Q: What does r²SCAN+rVV10 give for ThOTe (P4/nmm)?
A: The formation energy is -2.93 eV/atom.

Task: estimate the PBE result for Hf<sub>2</sub>NbTe<sub>2</sub> (I4/mmm).
Answer: formation energy -0.58 eV/atom

Q: What does r²SCAN+U give for SrCaMo<sub>2</sub>O<sub>6</sub> (P2<sub>1</sub>/m)?
A: The formation energy is -2.62 eV/atom.

Task: estimate the r²SCAN result for V<sub>3</sub>ReB<sub>4</sub> (Pmm2).
Answer: formation energy -0.78 eV/atom

Task: estimate the r²SCAN result for ThHfO<sub>4</sub> (I4<sub>1</sub>/amd).
Answer: formation energy -3.75 eV/atom

Q: What does PBE give for Tm<sub>3</sub>NiGe<sub>5</sub> (R32)?
A: The formation energy is -0.58 eV/atom.

Q: What does r²SCAN+U give for MnTcF<sub>6</sub> (Fm-3m)?
A: The formation energy is -2.67 eV/atom.

Q: What does r²SCAN give for CaPt<sub>2</sub>Si<sub>2</sub> (I4/mmm) (NM calculation)?
A: The formation energy is -0.96 eV/atom.

Task: estimate the r²SCAN result for Na2NiTiO4 (Pmma).
Answer: formation energy -2.27 eV/atom

Task: estimate the r²SCAN+rVV10 result for Li<sub>2</sub>ThP<sub>2</sub> (P-3m1).
Answer: formation energy -1.21 eV/atom

Q: What does r²SCAN give for cubic perovskite LaScO3 (Pm-3m)?
A: The formation energy is -3.65 eV/atom.

Task: estimate the PBE result for Cr<sub>2</sub>(CN<sub>2</sub>)<sub>3</sub> (C2/m).
Answer: formation energy -0.04 eV/atom

Q: What does HSE06+D3 give for Ag3SI (R3)?
A: The formation energy is -0.15 eV/atom.

Task: estimate the PBE result for K<sub>3</sub>BiO<sub>4</sub> (P-1).
Answer: formation energy -1.28 eV/atom

Task: estimate the r²SCAN result for AuPS<sub>4</sub> (Ibam).
Answer: formation energy -0.21 eV/atom

Q: What does r²SCAN give for TmHfS (Pnma)?
A: The formation energy is -1.22 eV/atom.

Q: What does r²SCAN+U give for KCuCoF6 (P4/nmm)?
A: The formation energy is -2.28 eV/atom.

Q: What does HSEsol give for CsNa<sub>2</sub>Zn<sub>3</sub>Sb<sub>3</sub> (P-62m)?
A: The formation energy is -0.34 eV/atom.

Task: estimate the r²SCAN result for MgAgAs-type ErPtSb.
Answer: formation energy -1.38 eV/atom

Q: What does r²SCAN give for Ti5MoSb2 (P42/mcm)?
A: The formation energy is -0.39 eV/atom.

Task: estimate the r²SCAN result for Mn<sub>4</sub>Co<sub>2</sub>Ga<sub>2</sub>C (I4/mmm).
Answer: formation energy -0.21 eV/atom

Task: estimate the r²SCAN+rVV10 result for Mg(NH<sub>2</sub>)Br (C222<sub>1</sub>).
Answer: formation energy -0.96 eV/atom

Task: estimate the PBE result for skutterudite RhAs<sub>3</sub>.
Answer: formation energy -0.44 eV/atom

Q: What does HSE06 give for LuOI (R-3m)?
A: The formation energy is -2.74 eV/atom.